| formula | symmetry | system | functional | remark | result |
|---|---|---|---|---|---|
| ordered HfS₀.₈Se₀.₈Te₀.₄ | Cm | selenium-site bismuth (BiSe) (site 3 of 4), on 1 of 8 sublattice sites | rVV10 | - | near-Fermi-level density of states (DOS, window half-width ≈ 0.4 eV) 0.219 states/eV per atom |
| Sr₂IrNi | R3m | - | r2SCAN+rVV10 | - | near-Fermi-level density of states (DOS, window half-width ≈ 0.4 eV) 1.137 states/eV per atom |
| Fe2CoGe | F-43m | - | r2SCAN | - | near-Fermi-level density of states (DOS, window half-width ≈ 0.4 eV) 0.632 states/eV per atom; degree of spin polarisation around EF -35.60 %; largest on-site spin moment 2.812 μB |
| Fe15Si | Pm-3m | neutral Si-on-Fe antisite (site 1 of 4), 32-atom cell | r2SCAN | - | near-Fermi-level density of states (DOS, window half-width ≈ 0.4 eV) 0.522 states/eV per atom; degree of spin polarisation around EF -31.05 %; total magnetization of the cell 74.26 μB; largest on-site spin moment 2.771 μB |
| Ag₂BiO₄ | I4₁/a | - | PBEsol | - | near-Fermi-level density of states (DOS, window half-width ≈ 0.4 eV) 0.486 states/eV per atom |
| HfNi₂B₂ | I4/mmm | - | WC | - | near-Fermi-level density of states (DOS, window half-width ≈ 0.4 eV) 0.543 states/eV per atom |
| SrCuGe | P2₁3 | - | r2SCAN | - | near-Fermi-level density of states (DOS, window half-width ≈ 0.4 eV) 0.453 states/eV per atom |
| Ta₂VRu₅ | Pbam | - | optB88-vdW | - | near-Fermi-level density of states (DOS, window half-width ≈ 0.4 eV) 0.567 states/eV per atom |
| Y4SiPTe2 | P2/m | neutral P-on-Si antisite, 32-atom cell | r2SCAN | - | near-Fermi-level density of states (DOS, window half-width ≈ 0.4 eV) 0.304 states/eV per atom |
| Pd6AuCu2Sn3 | Pmmm | - | PBEsol | - | near-Fermi-level density of states (DOS, window half-width ≈ 0.4 eV) 0.433 states/eV per atom |
| Ca₂Mg₂CuSe₅ | Imm2 | - | revTPSS | - | near-Fermi-level density of states (DOS, window half-width ≈ 0.4 eV) 0.388 states/eV per atom |
| W3Rh5 | Amm2 | - | OFR2 | - | near-Fermi-level density of states (DOS, window half-width ≈ 0.4 eV) 0.756 states/eV per atom |
| Ti₂Mn₂Ir₂ZnAl | P4̄m2 | - | PBEsol | - | near-Fermi-level density of states (DOS, window half-width ≈ 0.4 eV) 0.815 states/eV per atom; degree of spin polarisation around EF -79.40 %; largest on-site spin moment 1.654 μB |
| Au₄Ag₂Li₂Cd | C2/m | - | r2SCAN+D4+SOC | - | near-Fermi-level density of states (DOS, window half-width ≈ 0.4 eV) 0.256 states/eV per atom |
| Hf5Fe2Au | I4/mcm | neutral Fe-on-Au antisite, 32-atom cell | r2SCAN | - | near-Fermi-level density of states (DOS, window half-width ≈ 0.4 eV) 0.877 states/eV per atom |
| MgAg2In | Fm-3m | Cd substituting for Ag, 1 in 16 | r2SCAN | doubtful | near-Fermi-level density of states (DOS, window half-width ≈ 0.4 eV) 0.237 states/eV per atom |